Computed values

Q: What does r²SCAN give for Mg2VN3 (space group Cc)?
A: The B_0 is 144 GPa.

Task: estimate the r²SCAN result for ZnZrN2 (space group I-42d).
Answer: V/N 13.7 Å^3/atom

Q: What does r2SCAN+rVV10 give for Ca3Bi2O (space group Cmcm)?
A: The elongation of the Wulff polyhedron is 1.08, the ECS flatness is 1.13, the fraction of the Wulff shape covered by the predominant {hkl} family is 26 %, the weighted surface energy of the Wulff shape is 0.721 J/m^2, the E_f of a 5 nm nanoparticle is -1.543 eV atom⁻¹ and the sphericity of the equilibrium crystal shape is 0.94.

Task: estimate the r²SCAN result for YZnGa (space group P63/mmc).
Answer: density 6.17 g cm⁻³, formation energy with respect to competing phases 24 meV atom⁻¹, atomisation energy per atom 3.46 eV atom⁻¹ and total DOS at the Fermi energy 0.39 per eV per atom